Formula & Case & Method & Remark & Energy above the average of the two neighbouring charge states (positive values indicate a form that is never stable) [eV] \\
\hline
amorphous InGaZnO4 of low density (5.53 g/cm³) & O vacancy (charge +1; the missing O was bonded to 2 In and 2 Zn; nearest metals In at 1.9 Å, In at 2.2 Å, Zn at 2.4 Å, Zn at 3.1 Å and Zn at 3.6 Å) & HSE06 hybrid DFT & not checked against measurements; a learned potential made the glass & 0.50 \\
amorphous oxide of Ga and Zn in the atomic ratio 1:2 & O vacancy holding one H (charge 0; as H on metal; the missing O was bonded to 4 Zn; nearest metals Zn at 1.7 Å, Zn at 2.0 Å, Zn at 2.3 Å, Zn at 2.7 Å and Zn at 3.2 Å) & HSE06 hybrid DFT & not checked against measurements; a learned potential made the glass; it may ionize in a larger cell & 0.37 \\
amorphous 2:3:1 indium-gallium-zinc oxide & O vacancy (charge +1; the missing O was bonded to 2 In, 1 Ga and 1 Zn; nearest metals In at 1.9 Å, Zn at 2.2 Å, In at 2.4 Å, Ga at 2.6 Å and Ga at 3.7 Å) & HSE06 hybrid DFT & not checked against measurements; a learned potential made the glass; it may ionize in a larger cell & 0.17 \\
amorphous In-Ga-Zn oxide (In:Ga:Zn = 1:4:1) & O vacancy (charge +1; the missing O was bonded to 2 Ga; nearest metals Ga at 1.9 Å, Ga at 2.4 Å, Zn at 2.7 Å, Ga at 2.9 Å and Zn at 3.0 Å) & HSE06 hybrid DFT & not checked against measurements; a learned potential made the glass & 0.79 \\
amorphous In-Ga oxide (In:Ga = 1:5) & O vacancy (charge +1; the missing O was bonded to 1 In and 2 Ga; nearest metals Ga at 1.9 Å, In at 2.2 Å, Ga at 2.4 Å, Ga at 3.4 Å and Ga at 3.7 Å) & HSE06 hybrid DFT & not checked against measurements; a learned potential made the glass & 0.43 \\
amorphous oxide of In and Zn in the atomic ratio 1:5 & O vacancy holding one H (charge 0; as H on metal; the missing O was bonded to 1 In and 2 Zn; nearest metals In at 1.7 Å, Zn at 2.2 Å, Zn at 2.5 Å, Zn at 2.6 Å and Zn at 3.1 Å) & HSE06 hybrid DFT & not checked against measurements; a learned potential made the glass & 0.40 \\
amorphous oxide of Ga and Zn in the atomic ratio 1:1 & O vacancy (charge +1; the missing O was bonded to 2 Ga and 1 Zn; nearest metals Ga at 1.6 Å, Ga at 1.8 Å, Zn at 2.5 Å, Ga at 3.0 Å and Zn at 3.3 Å) & HSE06 hybrid DFT & not checked against measurements; a learned potential made the glass & 1.43 \\
amorphous oxide of Ga and Zn in the atomic ratio 2:1 & O vacancy (charge +1; the missing O was bonded to 2 Ga and 1 Zn; nearest metals Ga at 1.6 Å, Zn at 2.0 Å, Ga at 2.5 Å, Zn at 2.9 Å and Ga at 3.1 Å) & HSE06 hybrid DFT & not checked against measurements; a learned potential made the glass & 0.36 \\
amorphous oxide of Ga and Zn in the atomic ratio 5:1 & O vacancy holding one H (charge 0; as H on metal; the missing O was bonded to 2 Ga and 1 Zn; nearest metals Ga at 1.8 Å, Zn at 2.0 Å, Ga at 2.2 Å, Ga at 2.6 Å and Ga at 2.8 Å) & HSE06 hybrid DFT & not checked against measurements; a learned potential made the glass & 0.94 \\
amorphous 1:1:4 indium-gallium-zinc oxide & O vacancy holding one H (charge 0; as H on metal; the missing O was bonded to 2 Ga and 2 Zn; nearest metals Zn at 1.4 Å, Ga at 1.9 Å, Ga at 2.3 Å, Zn at 2.6 Å and Zn at 3.0 Å) & HSE06 hybrid DFT & not checked against measurements; a learned potential made the glass & 1.19 \\
amorphous oxide of In and Ga in the atomic ratio 1:2 & O vacancy (charge +1; the missing O was bonded to 1 In and 3 Ga; nearest metals In at 2.0 Å, Ga at 2.1 Å, Ga at 2.2 Å, Ga at 2.4 Å and Ga at 3.1 Å) & HSE06 hybrid DFT & not checked against measurements; a learned potential made the glass & 0.78 \\
amorphous oxide of In and Zn in the atomic ratio 5:1 & O vacancy holding one H (charge 0; as H on metal; the missing O was bonded to 3 In and 1 Zn; nearest metals Zn at 2.1 Å, In at 2.1 Å, In at 2.2 Å, In at 2.4 Å and In at 3.4 Å) & HSE06 hybrid DFT & not checked against measurements; a learned potential made the glass; it may ionize in a larger cell & 1.58 \\
amorphous 1:3:2 indium-gallium-zinc oxide & O vacancy (charge +1; the missing O was bonded to 1 In and 2 Ga; nearest metals Ga at 1.8 Å, Ga at 1.9 Å, In at 2.7 Å, Zn at 3.4 Å and In at 3.5 Å) & HSE06 hybrid DFT & not checked against measurements; a learned potential made the glass & 1.21 \\
amorphous 2:1:1 indium-gallium-zinc oxide & O vacancy (charge +1; the missing O was bonded to 3 In and 1 Zn; nearest metals In at 2.1 Å, Zn at 2.2 Å, In at 2.2 Å, In at 2.6 Å and Ga at 3.3 Å) & HSE06 hybrid DFT & not checked against measurements; a learned potential made the glass; it may ionize in a larger cell & 1.10 \\